Simulation summary

Calculations on an O vacancy holding one H (charge 0; as H on metal; the missing O was bonded to 3 In and 1 Ga; nearest metals Ga at 1.9 Å, In at 2.6 Å, In at 2.6 Å, In at 3.2 Å and Ga at 3.2 Å) in low-density amorphous InGaZnO₄ (5.53 g/cm³) with HSE (remark: not checked against measurements; a learned potential made the glass) yield an E(q) − [E(q+1) + E(q−1)]/2 (positive means charge state q is never stable) of 0.78 eV.
Calculations on an O vacancy (charge +1; the missing O was bonded to 1 In and 2 Ga; nearest metals Ga at 1.8 Å, Ga at 2.3 Å, In at 3.3 Å, In at 3.3 Å and Ga at 3.5 Å) in amorphous In-Ga-Zn oxide (In:Ga:Zn = 1:2:1) with HSE (remark: not checked against measurements; a learned potential made the glass) yield an E(q) − [E(q+1) + E(q−1)]/2 (positive means charge state q is never stable) of 0.21 eV.
With HSE, we obtain for an O vacancy (charge +1; the missing O was bonded to 3 Ga; nearest metals Ga at 1.7 Å, Ga at 2.5 Å, Ga at 2.6 Å, Ga at 3.6 Å and Ga at 3.6 Å) in amorphous Ga2O3 (remark: not checked against measurements; a learned potential made the glass) an E(q) − [E(q+1) + E(q−1)]/2 (positive means charge state q is never stable) of 0.44 eV.
Calculations on an O vacancy (charge +1; the missing O was bonded to 3 In and 1 Ga; nearest metals In at 1.9 Å, Ga at 2.2 Å, In at 2.7 Å, In at 3.4 Å and In at 3.6 Å) in amorphous In-Ga-Zn-O (In:Ga:Zn = 2:1:1) with HSE (remark: not checked against measurements; a learned potential made the glass) yield an E(q) − [E(q+1) + E(q−1)]/2 (positive means charge state q is never stable) of 1.01 eV.
With HSE, we obtain for an O vacancy (charge +1; the missing O was bonded to 2 In and 1 Ga; nearest metals In at 1.9 Å, In at 2.0 Å, Ga at 2.3 Å, Ga at 3.6 Å and Ga at 3.6 Å) in amorphous In-Ga oxide (In:Ga = 1:1) (remark: not checked against measurements; a learned potential made the glass) an E(q) − [E(q+1) + E(q−1)]/2 (positive means charge state q is never stable) of 0.16 eV.
With HSE, we obtain for an O vacancy (charge +1; the missing O was bonded to 1 In and 3 Zn; nearest metals Zn at 1.9 Å, Zn at 2.5 Å, In at 2.5 Å, Zn at 2.7 Å and Zn at 3.0 Å) in amorphous In-Zn-O with In:Zn = 1:2 (remark: not checked against measurements; a learned potential made the glass) an E(q) − [E(q+1) + E(q−1)]/2 (positive means charge state q is never stable) of 0.65 eV.
With HSE, we obtain for an O vacancy (charge +1; the missing O was bonded to 1 In, 1 Ga and 1 Zn; nearest metals Ga at 1.7 Å, Zn at 1.9 Å, In at 2.1 Å, Zn at 3.3 Å and In at 3.4 Å) in amorphous In-Ga-Zn-O (In:Ga:Zn = 2:1:2) (remark: not checked against measurements; a learned potential made the glass) an E(q) − [E(q+1) + E(q−1)]/2 (positive means charge state q is never stable) of 1.54 eV.
Calculations on an O vacancy (charge +1; the missing O was bonded to 1 In and 2 Ga; nearest metals Ga at 1.8 Å, Ga at 1.9 Å, In at 2.0 Å, Ga at 3.0 Å and Ga at 3.3 Å) in amorphous In-Ga-O with In:Ga = 1:2 with HSE (remark: not checked against measurements; a learned potential made the glass) yield an E(q) − [E(q+1) + E(q−1)]/2 (positive means charge state q is never stable) of 0.63 eV.